Calculated properties

crystal & symmetry & system & functional & remark & ⁶⁹Ga isotropic hyperfine coupling [MHz] & ⁶⁹Ga anisotropic hyperfine parameter b (A∥ = a + 2b) [MHz] \\
\hline
monoclinic Ga$_{2}$O$_{3}$ & - & Co on the Ga site, charge +1, spin 1/2, on the Ga site with 6 O at a mean 2.00 Å, about Cs symmetry, nucleus: Ga with 4 O at 1.83 to 1.91 Å, 3.4 Å from the atom with the most spin, mean of 2 alike & HSE & the isotropic part lacks core polarization & 7.41 & 0.62 \\
wurtzite GaN & P63mc & Ge on N's site, charge +2, spin 3/2, about C3v symmetry, nucleus: Ga with 4 N at 1.92 to 1.96 Å, 5.0 Å from the atom with the most spin, mean of 6 alike & PBEsol on HSE06 geometries & the isotropic part lacks core polarization & 6.21 & 1.55 \\